First-principles data

At the HISS + transition-state theory with a kT/h prefactor level, V_O defect in the interface region of SiO2 on Si(001) (5.9 Å into the amorphous SiO2 from interface 1, total charge 0, reaction: Si-Si + HF → Si-F + H-Si) (remark: one path at one site in one model; not checked against measurements) shows a log10 of the ZPE-corrected forward rate constant in s⁻¹ at 125 °C of 3.7, a log10 of the ZPE-corrected forward rate constant in s⁻¹ at 400 °C of 7.7, a base-10 logarithm of the reverse rate constant (s⁻¹) including zero-point energy at 125 °C of -22.9 and a base-10 logarithm of the reverse rate constant (s⁻¹) including zero-point energy at 400 °C of -8.1. According to RPBE + transition-state theory with a kT/h prefactor, a C dangling bond back-bonded to three Si atoms near the SiO2/4H-SiC(11-20) interface (0.8 Å into the 4H-SiC from interface 1, total charge 0, reaction: C• + H2 → C-H + H) (remark: one path at one site in one model; the same calculation in HSE06 missed its lab check) has a log10 of the ZPE-corrected forward rate constant in s⁻¹ at 125 °C of 10.5, a log10 of the ZPE-corrected forward rate constant in s⁻¹ at 400 °C of 11.7, a base-10 logarithm of the reverse rate constant (s⁻¹) including zero-point energy at 125 °C of 9.3 and a base-10 logarithm of the reverse rate constant (s⁻¹) including zero-point energy at 400 °C of 11.0. According to HSE06 + transition-state theory with a kT/h prefactor, a Si dangling bond (backed by two Si and one Ge, a centre of the Pb family) near the interface of SiO2 on Si0.75Ge0.25(001) strained to Si (0.9 Å into the Si0.75Ge0.25 from interface 1, total charge 0, reaction: Si-H + H′2 → Si-H′ + HH′) (remark: one path at one site in one model; this method missed its lab check) has a log10 of the ZPE-corrected forward rate constant in s⁻¹ at 125 °C of -18.5, a log10 of the ZPE-corrected forward rate constant in s⁻¹ at 400 °C of -5.5, a base-10 logarithm of the reverse rate constant (s⁻¹) including zero-point energy at 125 °C of -17.1 and a base-10 logarithm of the reverse rate constant (s⁻¹) including zero-point energy at 400 °C of -4.6.